{"formula": "WThB₄(010) surface", "sg": "Cmmm", "case": "14.4 Å thick film", "xc": "DFT-PBEsol", "density of states within about 0.2 eV of the Fermi level [states/eV per atom]": 0.364}
{"formula": "HfTeS₂", "case": "Cl on the Te site in a sheet, 12.5% Cl-doped", "xc": "DFT-PBEsol", "height between the outermost atoms [Å]": 6.643, "mean distance from the doped site to its 4 nearest neighbours [Å]": 2.594, "change in area per atom [%]": -0.581}